{"formula": "non-crystalline In–Ga–Zn oxide with [In]:[Ga]:[Zn] = 5:1:6", "case": "Zn atom (neighbours O at 1.92, 1.97, 1.97 and 2.04 Å; nearest metal Zn at 2.67 Å; 3.81 Å from the defect) at interstitial H (charge +1; as a hydroxyl; nearest metals Ga at 2.4 Å, In at 2.6 Å, Zn at 2.9 Å, In at 3.1 Å and In at 3.2 Å)", "xc": "HSE06 ΔSCF on r2SCAN geometries", "remark": "not checked against measurements; a learned potential made the glass; without the cell's charged background, about 0.2 eV higher per unit of positive charge", "Zn 2p chemical shift in binding energy, referenced to the average of all Zn sites in the defect-free film [eV]": 0.07}
{"formula": "amorphous In-Zn oxide (In:Zn = 1:5)", "case": "Zn atom (with a share of the trapped electrons; neighbours O at 1.93, 1.98 and 2.07 Å; nearest metal Zn at 2.43 Å; 1.5 Å from the defect) at an O vacancy (charge 0; the missing O was bonded to 1 In and 3 Zn; nearest metals Zn at 1.3 Å, Zn at 1.5 Å, Zn at 2.1 Å, In at 2.6 Å and In at 3.4 Å)", "xc": "HSE06 ΔSCF on r2SCAN geometries", "remark": "not checked against measurements; a learned potential made the glass; includes a lasting rearrangement of the glass", "Zn 2p chemical shift in binding energy, referenced to the average of all Zn sites in the defect-free film [eV]": -0.28}
{"formula": "non-crystalline In–Ga–Zn oxide with [In]:[Ga]:[Zn] = 3:1:1", "case": "Zn atom (neighbours O at 1.96, 2.00, 2.18 and 2.29 Å; H at 1.57 Å; nearest metal Ga at 2.94 Å; 1.57 Å from the defect) at interstitial H (charge -1; as H on metal; nearest metals Zn at 1.6 Å, In at 2.0 Å, In at 2.7 Å, Ga at 3.1 Å and In at 3.4 Å)", "xc": "HSE06 ΔSCF on r2SCAN geometries", "remark": "not checked against measurements; a learned potential made the glass; usually not the lowest form at this charge; without the cell's charged background, about 0.2 eV higher per unit of positive charge", "Zn 2p chemical shift in binding energy, referenced to the average of all Zn sites in the defect-free film [eV]": 0.04}
{"formula": "non-crystalline In-Zn oxide of metal composition In:Zn = 1:2", "case": "nearest metal to an H on metal at interstitial H (charge -1)", "xc": "LAK ΔSCF on r2SCAN geometries", "remark": "not checked against measurements; a learned potential made the glass; without the cell's charged background, about 0.2 eV higher per unit of positive charge; some sites may ionize in a larger cell; some sites aren't minima in HSE06; some sites include a lasting rearrangement of the glass; most sites probably have a lower form", "Zn 2p BE shift vs. the defect-free film's Zn mean (average of 24 Zn sites) [eV]": 0.00, "lowest shift in Zn 2p core-electron binding energy (ΔCEBE) among 24 zinc sites, measured from the zinc mean in the defect-free film [eV]": -0.43, "Zn 2p core-level shift (CLS) from the mean Zn 2p BE of the defect-free film, maximum across the 24 sites that are Zn [eV]": 0.47, "Zn 2p core-level binding energy shift relative to the Zn average in the defect-free film, averaged over the 15 sites bonded to 3 O and 1 H [eV]": 0.05, "Zn 2p core-level binding energy shift relative to the Zn average in the defect-free film, averaged over the 9 sites bonded to 4 O and 1 H [eV]": -0.08}
{"formula": "non-crystalline Ga-Zn oxide of metal composition Ga:Zn = 1:2", "case": "Zn atom (neighbours O at 1.92, 1.94 and 2.27 Å; H at 1.58 Å; nearest metal Zn at 2.73 Å; 1.58 Å from the defect) at interstitial H (charge -1; as H on metal; nearest metals Zn at 1.6 Å, Zn at 2.0 Å, Zn at 2.7 Å, Zn at 2.9 Å and Zn at 3.0 Å)", "xc": "r2SCAN ΔSCF", "remark": "not checked against measurements; a learned potential made the glass; usually not the lowest form at this charge; includes a lasting rearrangement of the glass; without the cell's charged background, about 0.2 eV higher per unit of positive charge", "Zn 2p chemical shift in binding energy, referenced to the average of all Zn sites in the defect-free film [eV]": 0.45}